DFT results

crystal, symmetry, case, theory, remark, isotropic ¹⁴N hfcc [MHz], b(¹⁴N) in A∥ = a + 2b [MHz], net unpaired spin inside the atomic Voronoi polyhedron [electrons], p-orbital spin population in the atom's PAW sphere [electrons]
β-Si3N4, P6_3/m, "pair made of a C-for-Si substitution and interstitial H (C_Si–H_i), charge 0, spin 1/2, about Cs symmetry, nucleus: N with 1 C at 1.44 Å and 2 Si at 1.77 Å, 1.44 Å from the atom with the most spin", DFT-HSE06, this charge is never the stable one, -2.09, 4.45, 0.081, 0.036